crystal  space group  system  functional  remark  result
bare Ru(0001)  -  tricarbonyl(trimethylenemethane)ruthenium adsorbed on a full inhibitor layer of trimethoxy(propyl)silane (bound by Si(nPr)(OMe)3 → SiC6H15O3* + ½ H2; 1.9 per nm²), less one molecule per cell,, 1.57 nm² cell, gas at 10 Pa  transition-state theory on optB88-vdW//r²SCAN+rVV10  not checked against measurements; with estimated vibrations  lg θ_eq for molecular adsorption at 250 °C, with no reactions considered -5.0
methylated amorphous SiO2 with 2.8 Si-CH3/nm² and 1.4 OH/nm² (model of SiOCH)  -  reaction O-H* + Ru(cymene)(chd) → O-Ru(chd)(cymene·H)* (Ru(cymene)(chd) = (1,3-cyclohexadiene)(p-cymene)ruthenium) at a full inhibitor layer of bis(dimethylamino)dimethylsilane (bound by SiMe2(NMe2)2 + H* → SiC4H12N* + C2H7N; 0.7 per nm²), surface cell area 1.45 nm², p = 10 Pa  transition-state theory on r²SCAN+rVV10  not checked against measurements; an unconfirmed saddle; one patch of a glass that a learned potential made; the product can fall back, so it assumes a further step that takes 1 s; the slab may have a lower form; with estimated vibrations  log10 of the site-normalised net rate (s⁻¹) at 150 °C, parallel reactions not considered -20.7; log10 of the site-normalised net rate (s⁻¹) at 250 °C, parallel reactions not considered -19.8; log10 of the site-normalised net rate (s⁻¹) at 350 °C, parallel reactions not considered -19.3
formation of the InH⁺/Cl⁻ ion pair in electron collisions with free InHCl molecules  -  -  B2GP-PLYP-D3(BJ)//ωB97X-D3(BJ)  not checked against measurements  thermodynamic energy threshold E_thr at 0 K 7.10 eV
CuCl surface with (110) orientation  -  ligand transfer Cl* + H(Me2amd) → Me2amd* + HCl (Me2amd = N,N'-dimethylacetamidinate), which hands Me2amd to a top Cu atom (originally bonded to 3 Cl), simulation cell with a 1.60 nm² cross-section parallel to the surface  RPBE//r²SCAN+rVV10  r2SCAN+rVV10 missed its lab check on barriers; a higher saddle may lie on the way; the product has a lower form; the whole slab distorted, so it may not be the real surface  overall energy barrier, desorption included (largest energy rise from any state to any later state) 1.62 eV
a free-standing (111) film of 5 cation layers cut from cubic (Fm-3m) HfO2  -  at +1.5% biaxial strain, bare, held to its symmetry  one-shot HSE06 on r²SCAN+rVV10 orbitals and geometries  not checked against measurements; keeps its phase only while its symmetry is held; the k-mesh can miss a band edge  electron affinity from the bulk CBM, averaged over both surfaces 2.34 eV
fcc Ir  Fm-3m  Ge on Ir's site  DFT-r2SCAN  the same calculation in PBEsol missed its lab check  defect relaxation volume 0.2 Å3; dE_f/dε for biaxial strain in the (111) plane, tension positive -8 meV/%; strain derivative of the defect formation energy under uniaxial tension along [100] -2 meV/%
reaction Al(CH3CH(CH2)CH3)(EtCp)* → Al(CH3CH(CH2)CH3)* + (EtCp)* on Al/Ni-terminated NiAl(110)  -  -  rev-vdW-DF2  this method missed its lab check  E_a from the adsorbed reactant 0.39 eV
reaction Rh(C2H4)2(acac)(g) + 9 O2(g) → Rh(s) + 9 CO2(g) + 11/2 H2(g) + 2 H2O(g)  -  acac: acetylacetonate  CCSD(T) with measured sublimation enthalpies  -  change in enthalpy on reaction, ΔH, at 298 K -39.28 eV
substrate-free TiO2 film (tetragonal rutile, P42/mnm) with (101) orientation and 6 layers of cations  -  in-plane lattice constants optimized, areas taken before relaxation, unpassivated  HSE06 on r²SCAN+rVV10 geometries  not checked against measurements; the k-mesh can miss a band edge  mean ionization potential (IP) of the top and bottom surfaces 7.70 eV; EA (average of both surfaces) 4.11 eV; theoretical band gap (counting any surface states) 3.6 eV
dissociative electron ionisation of an isolated SnFCl3 molecule into SnFCl2⁺, atomic chlorine and 2 outgoing electrons  -  -  r²SCAN-D4//ωB97X-D3(BJ)  not checked against measurements  thermodynamic energy threshold E_thr at 0 K 12.63 eV
diamond cubic Si  Fd-3m  As on Si's site next to Pt on Si's site, charge -1, spin 1, about C3v symmetry, nucleus: Si with 4 Si at 2.35 to 2.36 Å, 5.99 Å from the atom with the most spin, mean of 3 alike  DFT-HSE06  the ground state is unsure; sensitive to the k-mesh  local spin population from Voronoi analysis 0.012 electrons; net s-electron spin within the atom's projector augmented-wave sphere 0.001 electrons; PAW-sphere p spin population of the atom 0.005 electrons
amorphous InGaZnO4 (a-InGaZnO4)  -  Zn atom (bonded to 4 O; 2.81 Å from the defect) at an O vacancy holding two H (charge +2; as one H on metal and a hydroxyl; the missing O was bonded to 3 In and 1 Zn; nearest metals In at 2.0 Å, In at 2.3 Å, In at 2.4 Å, Zn at 2.4 Å and Zn at 3.0 Å)  HSE06 on r²SCAN geometries  such values missed their lab check; a learned potential made the glass  ⁶⁷Zn quadrupole coupling C_Q (eQV_zz/h) 28.9 MHz
Y substituting for Zr paired with an O vacancy at the 180° domain wall on (010) in polar orthorhombic (Pca2₁) ZrO2  -  tetragonal mode preserved across the wall, polar layers in registry, charge state +1, defect pair at (0, 0, 0) and (0.25, -0.25, 0.25) in the nonpolar parent cell, 3-fold coordinated O site, one pair per 54 Å² of wall, wall motion with O remaining inside its cation tetrahedron  PBEsol on r²SCAN+rVV10 geometries  not checked against measurements  DW migration barrier, defect-free, same wall area 0.098 eV
MgO  Fm-3m  interstitial H, charge +1, no free-carrier scattering, 1e20 defects/cm³  HSE06 (partly with r²SCAN force constants) + T-matrix and Boltzmann transport  the same calculation in r2SCAN missed its lab check on dopants that give free carriers; the defect's scattering is probably a little low  LTC at 300 K with a 20 nm boundary MFP 17.2 W/(m K); LTC at 300 K with a 100 nm boundary MFP 26.6 W/(m K); LTC at 300 K with a 1000 nm boundary MFP 35.3 W/(m K)
H-covered Si(001)-2×1, with one C atom just under the site  -  reaction PH3(g) + H* → PH2* + H2(g) (exchange with a surface group; the two bonds swap partners) at a surface Si atom, 2.36 nm² cell  transition-state theory on ωB97M-V//r²SCAN+rVV10 with a CCSD(T) cluster correction  not checked against measurements  log10 of the reaction rate per free site in s⁻¹ from the gas at 1 Torr and 400 °C -13.3; log10 of the reaction rate per free site in s⁻¹ from the gas at 1 Torr and 600 °C -9.5; log10 of the reaction rate per free site in s⁻¹ from the gas at 1 Torr and 800 °C -7.1; log10 of the reaction rate per free site in s⁻¹ from the gas at 1 Torr and 1000 °C -5.4; log10[k(400 °C)/s⁻¹], starting from the adsorbed state -5.7
a-InGaZnO (In:Ga:Zn = 1:3:6)  -  Ga atom (bonded to 4 O at 1.83 to 1.89 Å), pristine structure from quench run 3  DFT-r2SCAN  such values missed their lab check; a learned potential made the glass  quadrupole interaction constant C_Q of the ⁷¹Ga nucleus 15.9 MHz; quadrupole asymmetry parameter η 0.23
F-43m InP containing 7.3×10²⁰ cm⁻³ of S_P defects (3.7% of P sites)  -  neutral dopant repeated periodically, cell clamped at the dopant-free r2SCAN+rVV10 lattice, SO coupling ignored  LAK on r²SCAN geometries  the same calculation in HSE06 missed its lab check  theoretical bandgap shift upon doping, measured between the host-like band edges -0.099 eV
the reaction ZnF* + H* → Zn* + HF* on W(110)  -  -  harmonic transition-state theory on optB88-vdW//rev-vdW-DF2  the same calculation in rev-vdW-DF2 missed its lab check on barriers; the saddle is only one stage's, and another may be higher; DFT didn't follow the whole path  base-10 logarithm of the per-site forward rate constant in s⁻¹ at 200 °C and unit coverages -2.1; base-10 logarithm of the per-site forward rate constant in s⁻¹ at 300 °C and unit coverages 0.6; base-10 logarithm of the per-site forward rate constant in s⁻¹ at 400 °C and unit coverages 2.6; 300 °C reverse rate constant per site at unit coverages, log10(k/s⁻¹) 12.1
amorphous In-Zn oxide (In:Zn = 1:3)  -  O atom (bonded to 3 In and 1 Zn; 3.20 Å from the defect) at interstitial H (charge +1; as a hydroxyl; nearest metals Zn at 2.3 Å, Zn at 2.3 Å, Zn at 2.5 Å, Zn at 2.5 Å and In at 2.6 Å)  HSE06 on r²SCAN geometries  such values missed their lab check; a learned potential made the glass  C_Q(¹⁷O) -1.87 MHz
free-standing (110) slab of monoclinic (P21/c) Hf0.5Zr0.5O2 with 6 cation layers  -  layered order with Hf and Zr each on every other plane, no surface passivation  LDA on r²SCAN+rVV10 geometries  not checked against measurements  surface energy per unit area (mean of both faces) 1.6 J m-2; energy with respect to the bulk monoclinic (P21/c) phase 648.2 meV per cation; energy of the parent bulk crystal relative to the bulk monoclinic (P21/c) phase 0.3 meV per cation; absolute vacuum-level difference between the two surfaces 0.00 eV
gas-phase ion-pair formation e⁻ + Ta(NtBu)(NH2)2 → Ta(NtBu)(NH2)⁺ + NH2⁻ + e⁻  -  -  PBE0-D3(BJ)//ωB97X-D3(BJ)  not checked against measurements  thermodynamic energy threshold E_thr at 0 K 10.13 eV
m-O2Zr  -  C_i defect, charge -1, spin 1/2, about C1 symmetry, nucleus: Zr with 7 O at 2.05 to 2.34 Å and 1 C at 2.47 Å, 2.47 Å from the atom with the most spin  DD-PBE0 on HSE06 geometries  this charge is never the stable one; the isotropic part lacks core polarization  Zr-91 spin-dipolar hyperfine constant A_dip (A∥ = A_iso + 2A_dip) -4.71 MHz
substitutional Cu on the Ni site 4.4 Å below the Ni-terminated δ-Ni2Si(100) surface  -  axis convention b < a < c  rev-vdW-DF2  this method missed its lab check on pure metals; the clean slab may be magnetic  substitution energy ΔE_sub (Cu source: solid Cu, Ni sink: bulk ferromagnetic Ni) 0.73 eV
amorphous Al2O3 with 7.2 OH per nm²  -  inhibitor layer of butyl(dimethylamino)dimethylsilane (bound by SiMe2(nBu)(NMe2) + H* → SiC6H15* + C2H7N), 1.11 nm² cell  rev-vdW-DF2//r²SCAN+rVV10  r2SCAN+rVV10 missed its lab check on layers' densities and losses; one patch of a glass that a learned potential made; the slab has a lower form  saturation coverage, until sites run out or further molecules gain over 0.5 eV less than the first 2.7 molecules per nm²
additional titanium atom in the amorphous Ru37Ta37N26 matrix  -  atom relaxed after insertion at the largest voids, unweighted mean over sites  RPBE on r²SCAN geometries  the same calculation in r2SCAN missed its lab check; a learned potential made the glass; single hops understate the barrier to diffusion  lowest hopping barrier (single jump) 1.53 eV; solution energy at the transition state of the lowest-barrier hop (bulk Ti reference) 0.82 eV
gas-phase reaction MoI4 + H2 → MoHI3 + HI  -  -  transition-state theory on ωB97M(2)//PBE0-D3(BJ)  not checked against measurements; oxidative addition wasn't searched  log10 of the reaction frequency per molecule (s⁻¹) in 100 Pa of co-reactant at 200 °C -10.2; log10 of the reaction frequency per molecule (s⁻¹) in 100 Pa of co-reactant at 300 °C -7.5; log10 of the reaction frequency per molecule (s⁻¹) in 100 Pa of co-reactant at 400 °C -5.7
amorphous In-Zn-O (In:Zn = 1:1) containing one interstitial O2 molecule  -  averaged over void-adjacent sites  DFT-r2SCAN  a learned potential made the glass; not checked against measurements, and a related check on crystals missed; the sites that gave a value needn't be typical  (0/-) thermodynamic transition level below the conduction band edge 0.24 eV
a-In-Ga-Zn-O (In:Ga:Zn = 2:1:1) containing an O_i defect  -  charge 0, as a peroxide ion, with O bonded to In at 2.25 Å, In at 2.27 Å, In at 2.28 Å, and O bonded to In at 2.15 Å, In at 2.59 Å  DFT-r2SCAN  a learned potential made the glass  O–O bond length 1.541 angstrom; highest harmonic vibrational frequency of the defect atoms (host fixed) 783 cm^-1; average Bader charge of those O atoms -0.73 e
cubic C  Fd-3m, cubic  F_C defect, charge -2, spin 1/2, about Cs symmetry, nucleus: C with 4 C at 1.48 to 1.56 Å, 1.48 Å from the atom with the most spin, mean of 2 alike  PBEsol on HSE06 geometries  -  ¹³C Fermi contact term a -11.9 MHz; axial component b of the carbon-13 hyperfine tensor (A∥ = a + 2b) 0.99 MHz; local spin population from Voronoi analysis 0.001 electrons
gas-phase dissociative ionization e⁻ + SiPh(OMe)3 → SiPh(OMe)2⁺ + OCH3 + 2 e⁻  -  -  ωB97M-V//ωB97X-D3(BJ)  not checked against measurements  thermodynamic energy threshold E_thr at 0 K 10.84 eV
(0001) surface of β-Si3N4 with NH2 and NH coverages of 6.0 and 6.0 nm⁻²  -  surface N atom (bonded to 2 H and Si, and to Si of the adsorbate; level with the adsorbate-free surface's top heavy atom) beside intact adsorbed SiF4, surface coverage 0.67 nm⁻²  r²SCAN on r²SCAN+rVV10 geometries  -  atoms-in-molecules (AIM) charge on N in the ground state -1.71 e; atoms-in-molecules (AIM) charge on N with the core vacancy present and its charge counted -1.52 e
Mo  Im-3m  adsorbed atomic N on the (110) surface, unreconstructed, with the step along [1-11], on the vicinal (5 4 -1) surface with terraces 11.5 Å wide, one N per 8.1 Å of step, with N at the step, bonded to 2 Mo of the step's edge and 1 Mo of the step's foot  DFT-PBEsol  -  vertical position with respect to the bulk-terminated step edge (positive upward) -0.04 angstrom; lateral offset from the unrelaxed step edge toward the lower terrace 1.18 angstrom; minimum N-Mo distance 1.94 angstrom